DFT results

compound; space group; system; method; remark; result
intermediate species in the vapor-phase reaction between RhCl(CO)2 and Si2H6 that yields Rh(SiH3)(CO)2 and SiH3Cl; -; singlet, whose only reacting bonds are the old Rh-Cl and the new Rh-Si, off the path; r²SCAN-D4//ωB97X-D3(BJ); not checked against measurements; relative enthalpy ΔH at 298 K (isolated reactants taken as zero) -123.7 kJ/mol
gaseous GeCl(NH2); -; name: amidochlorogermanium; ωB97M-V//ωB97X-D3(BJ); -; "Cl 3p character of the vertically ionized orbital 32 %; Ge 4s character of the vertically ionized orbital 30 %; Ge 4p character of the vertically ionized orbital 24 %; N 2p character of the vertically ionized orbital 7 %; √⟨r²⟩ of the orbital emptied upon vertical ionization 1.9 Å"
the gas-phase dissociation BCl3(NH3)⁺ → BCl2(NH3) + Cl⁺; -; -; ωB97M-V//ωB97X-D3(BJ); not checked against measurements; E_diss at 0 K 8.05 eV
gaseous W(C6H6)(CO)2⁻; -; anion of: (benzene)dicarbonyltungsten; ωB97M-V//ωB97X-D3(BJ); -; ground-state spin multiplicity (2S + 1) 2
β-Ga2O3; C2/m; F on O's site next to a vacancy of Ga, charge 0, spin 1, on the Ga site with 4 O at a mean 1.84 Å and the O site with 3 Ga at a mean 1.91 Å, about C1 symmetry, nucleus: O with 3 Ga at 1.87 to 2.01 Å, 3.18 Å from the atom with the most spin; DD-PBE0 on HSE06 geometries; the sign means little, as η is near 1; electric quadrupole interaction constant eQV_zz/h of O-17 -5.77 MHz
amorphous SiO2 bearing 2.1 trimethylsiloxy groups and 2.1 OH groups per nm²; -; etch step (*O)3Si(OH) + HCl(g) → (*O)2SiCl(OH) + *OH (HCl breaking the Si-O back bond), at the Si that starts bonded to O at 1.61, O at 1.61, O at 1.62 and O at 1.65 Å, whose 1.65 Å bond breaks, 1.45 nm² cell; r²SCAN+rVV10; "one patch of a glass that a learned potential made; one site of one small amorphous model; the reference surface relaxed to a lower form"; "ZPE correction to E_a (adsorbed state → TS) 0.05 eV; ZPE correction to E_TS (referenced to the separated reactants) 0.11 eV; change in zero-point energy upon adsorption, before reaction 0.06 eV; ZPE correction to ΔE_rxn (product relative to separated reactants) 0.15 eV"
CuAl2; I4/mcm; free-standing 1.7 nm thick (100) film, 17 atomic layers, both faces Al-terminated and cut 1.09 Å above the next Al layer, 300 K, current along [001]; r2SCAN meta-GGA; not checked against measurements; "ballistic Landauer conductance per width 19.5 G₀/nm; conductance per unit cross-section in the ballistic limit 0.888 ×10¹⁵ S/m²; Sharvin conductance per unit area relative to the bulk value 0.797; bulk-normalized conductivity (CRTA, same τ as bulk) 0.655"
β-silicon nitride; -; Y_Si defect, in its lowest form at each charge; HSE06 hybrid DFT; not checked against measurements; "shift of the defect formation energy on -1.5% hydrostatic volume change, q = -1, Fermi level pinned at the valence band maximum 420 meV; shift of the defect formation energy on +1.5% hydrostatic volume change, q = -1, Fermi level pinned at the valence band maximum -415 meV; change in defect formation energy at -2% biaxial strain in the (001) plane for charge state -1, with the Fermi level at the VBM 682 meV; change in defect formation energy at +2% biaxial strain in the (001) plane for charge state -1, with the Fermi level at the VBM -772 meV; formation energy at -1% strain under [100] uniaxial stress relative to the unstrained crystal, charge state -1, energetically most favourable orientation, Fermi level at the valence band maximum 46 meV; formation energy at +1% strain under [100] uniaxial stress relative to the unstrained crystal, charge state -1, energetically most favourable orientation, Fermi level at the valence band maximum -182 meV"
gaseous Zr(SiH3)Cl3; -; name: trichloro(silyl)zirconium; ωB97M-V without VV10//ωB97X-D3(BJ); not checked against measurements; average static electronic dipole polarizability 17.6 Å3
gaseous SbH2Ph; -; name: dihydrido(phenyl)antimony; ωB97X-D3(BJ); -; ZPVE 2.865 eV
monoclinic zirconia; P2_1/c, no. 14; As_Zr defect, charge -2, spin 1/2, about C1 symmetry, nucleus: O with 1 As at 1.85 Å and 2 Zr at 2.04 to 2.19 Å, 1.85 Å from the atom with the most spin; DD-PBE0 on HSE06 geometries; this charge is never the stable one; "isotropic part of the ¹⁷O hyperfine tensor -7.09 MHz; anisotropic part b of the ¹⁷O hyperfine interaction (A∥ = a_iso + 2b) -8.25 MHz; electric quadrupole interaction constant eQV_zz/h of O-17 -3.95 MHz; Voronoi spin population of the atom 0.063 electrons"
gas-phase reaction SiF(CH3)3 → SiF(CH3)2 + CH3; -; -; ωB97M(2)//PBE0-D3(BJ); not checked against measurements; heat of reaction, ΔH, at 298 K 404.2 kJ/mol
amorphous indium gallium zinc oxide with an atomic ratio of In:Ga:Zn = 1:1:2; -; "In atom (neighbours O at 2.11, 2.14, 2.16, 2.21, 2.27 and 2.29 Å; nearest metal Zn at 2.85 Å; 3.87 Å from the defect) at interstitial H (charge 0; as H on metal; nearest metals Zn at 1.7 Å, Zn at 2.3 Å, In at 2.7 Å, Ga at 2.7 Å and Zn at 3.0 Å)"; r2SCAN meta-GGA; "a learned potential made the glass; this method's Ga and In couplings were 30 to 70% too small in two measured radicals; the isotropic part lacks core polarization; this form is never the stable one in HSE06"; "isotropic part of the ¹¹⁵In hyperfine tensor -25.6 MHz; principal value of A(¹¹⁵In) with the smallest magnitude -24.0 MHz; ¹¹⁵In HFCC (intermediate-magnitude principal component) -26.1 MHz; largest-magnitude eigenvalue of the In-115 hyperfine matrix -26.5 MHz"
WF5 on Si-terminated tetragonal WSi2(112); -; -; detailed balance with unit sticking on r²SCAN+rVV10//rev-vdW-DF2; "the same calculation in rev-vdW-DF2 missed its lab check on binding energies; some starts fell apart, so it may be short-lived"; "log10(k_d/s⁻¹) for desorption at 200 °C -9.2; log10(k_d/s⁻¹) for desorption at 300 °C -4.4; log10(k_d/s⁻¹) for desorption at 400 °C -1.0"
chlorinated monoclinic HfO2(-111), with 9.2 Cl per nm²; -; ligand transfer Cl* + HCOOH → HCOO* + HCl, which hands HCOO to a top Hf atom (originally bonded to 4 O and 3 Cl), 1.31 nm² cell; RPBE//r²SCAN+rVV10; "r2SCAN+rVV10 missed its lab check on barriers; a lower path may exist; includes the strain of a crowded layer"; "intrinsic activation energy (relative to the adsorbed reactant) 0.80 eV; transition state energy with respect to the separated reactants 1.19 eV"
c-silicon; -; (Al_Si + Sb_Si) complex, charge 0, atom: Al with 3 Si at 2.40 Å and 1 Sb at 2.61 Å, part of the defect; r²SCAN ΔSCF; "such values missed their lab check, which had only other elements; one k-point can split like atoms by about 0.3 eV"; "Al 2p core-level shift with respect to Al_Si in the -1 charge state 0.65 eV; initial-state component of the Al 2p XPS chemical shift, referenced to aluminum substituting for silicon in the -1 charge state 0.64 eV; core-hole screening contribution to the Al 2p binding-energy shift with respect to substitutional Al_Si with charge -1 0.01 eV"
Mg/Si co-substituted wurtzite AlN with cation-site fractions of 16.7% Mg and 16.7% Si; -; (0001) film at -2% biaxial strain, one quasi-random Al32Mg8Si8N48 cell, single domain; r²SCAN+rVV10; not checked against measurements; "elastic tensor component C11 413 GPa; elastic tensor component C12 163 GPa; elastic tensor component C13 108 GPa; elastic tensor component C33 402 GPa; elastic tensor component C44 105 GPa"
amorphous indium gallium zinc oxide with an atomic ratio of In:Ga:Zn = 1:1:4; -; "Zn atom (bonded to 4 O; 3.54 Å from the defect) at interstitial H (charge +1; as a hydroxyl; nearest metals Zn at 2.3 Å, Zn at 2.5 Å, Zn at 2.5 Å, In at 2.6 Å and Ga at 2.7 Å)"; r2SCAN meta-GGA; "such values missed their lab check; a learned potential made the glass"; "C_Q (e²qQ/h) of ⁶⁷Zn -21.4 MHz; asymmetry parameter η of the electric field gradient tensor 0.83"
gas-phase dissociative electron attachment e⁻ + tBu-amd → (CH3)2CNC(CH3)NC(CH3)3 + CH3⁻; -; parent molecule: the neutral radical of the N,N'-di-tert-butylacetamidinato ligand; B2GP-PLYP-D3(BJ)//ωB97X-D3(BJ); not checked against measurements; 0 K thermochemical threshold energy 0.56 eV
the aqueous reaction HF + Ge(OH)(GeH3)3 → H2O + GeF(GeH3)3; -; undissociated molecules at 1 mol/L in pure water, no explicit solvent; ωB97M-V/SMD//B3LYP-D4; "checked against only a few measurements; the continuum hydrates HF too weakly"; "ΔG of reaction (25 °C) -33.4 kJ/mol; electronic energy of reaction -41.8 kJ/mol"
O2 adsorbed on Si-terminated ZrSi2(021) (axes c < a < b); -; -; r²SCAN+rVV10//rev-vdW-DF2; "the same calculation in rev-vdW-DF2 missed its lab check on binding energies; some starts fell apart, so it may be short-lived"; "adsorption Gibbs free energy ΔG_ads(T, p) at T = 200 °C and p = 10 Pa, harmonic approximation -1.64 eV; adsorption Gibbs free energy ΔG_ads(T, p) at T = 300 °C and p = 10 Pa, harmonic approximation -1.40 eV; adsorption Gibbs free energy ΔG_ads(T, p) at T = 400 °C and p = 10 Pa, harmonic approximation -1.16 eV"
NiAl (nickel monoaluminide); Pm-3m, no. 221; H bound to the Ni vacancy, H next to 1 Ni; r2SCAN meta-GGA; rough, from a coarse k-mesh; relaxation volume ΔV_rel -1.0 Å3
the gas-phase dissociation MnBr(CO) → Mn(CO) + Br; -; -; r²SCAN-D4//ωB97X-D3(BJ); "not checked against measurements; a ligand is only loosely held, with no true bond"; bond dissociation energy at 0 K 4.48 eV
sapphire (alumina); -; Cu_Al defect, charge -1, spin 1/2, about C1 symmetry, nucleus: O with 3 Al at 1.83 to 1.94 Å and 1 Cu at 1.92 Å, 1.92 Å from the atom with the most spin, mean of 2 alike; r²SCAN on HSE06 geometries; -; "electric quadrupole interaction constant eQV_zz/h of O-17 2.35 MHz; Voronoi spin population of the atom 0.086 electrons"